DFT results

At the r2SCAN meta-GGA level, LaAgSe2 [P21/c] shows an average volume per atom of 25.4 Å^3/atom.
According to r2SCAN meta-GGA, half-Heusler TiRuSb [F-43m] has an average volume per atom of 19.2 Å^3/atom.